formula  case  method  remark  result
a-HfO$_2$ (6.7 OH/nm²)  reaction [C8H17O3P]H* + Hf(NMe2)4 → [C8H17O3P]Hf(NMe2)3* + HNMe2 (Hf(NMe2)4 = tetrakis(dimethylamido)hafnium) at a full inhibitor layer of octylphosphonic acid (bound by OctPO3H2 + OH* → PC8H17O3* + H* + H2O; 5.0 per nm²), 1.19 nm² cell, gas at 10 Pa  transition-state theory on HSE06-D3(BJ)//r²SCAN+rVV10  not checked against measurements; from a constrained structure, not a true saddle; one patch of a glass that a learned potential made; the final products' energy is unknown; the reference layer relaxed to a lower form; with estimated vibrations  log10 of the site-normalised net rate (s⁻¹) at 150 °C, parallel reactions not considered -92.2; log10 of the site-normalised net rate (s⁻¹) at 250 °C, parallel reactions not considered -76.1; log10 of the site-normalised net rate (s⁻¹) at 350 °C, parallel reactions not considered -65.1
bare TiN(100)  reaction [C6H6N]* + SiH3(NSi2H6) → NSi2H6* + [C6H6N]SiH3 at a full inhibitor layer of aniline (bound by aniline → C6H6N* + ½ H2; 4.5 per nm²), 1.78 nm² cell  r²SCAN+rVV10  not checked against measurements; a higher saddle may lie on the way; other bonds change too; the top may be a constrained point on the way into the layer  transition-state energy relative to the separated reactants 2.48 eV
amorphous SiO2 with 4.1 OH per nm²  MoO2Cl2 adsorbed on a full inhibitor layer of (dimethylamino)dimethyl(octyl)silane (bound by SiMe2(nOct)(NMe2) + H* → SiC10H23* + C2H7N; 2.8 per nm²), 1.45 nm² cell  transition-state theory on ωB97M-V//r²SCAN+rVV10  not checked against measurements; one patch of a glass that a learned potential made; the slab has a lower form; with estimated vibrations  E$_a$(molecular desorption, 400 °C) in the Arrhenius rate law 0.58 eV; log10 of the molecular desorption rate constant in s⁻¹ at 250 °C 10.8; log10 of the molecular desorption rate constant in s⁻¹ at 400 °C 12.1; log10 of the molecular desorption rate constant in s⁻¹ at 550 °C 12.8
W (110), bare  reaction Al(iBu)3 → C12H26Al* + H* (by C-H scission; Al(iBu)3 = triisobutylaluminium) at a full inhibitor layer of aniline (bound by aniline → C6H6N* + ½ H2; 2.7 per nm²), 1.48 nm² cell, gas at 10 Pa  transition-state theory on rev-vdW-DF2//r²SCAN+rVV10  not checked against measurements; with estimated vibrations  decadic logarithm of the rate coefficient in s⁻¹ for reaction out of the adsorbed state at 250 °C -3.2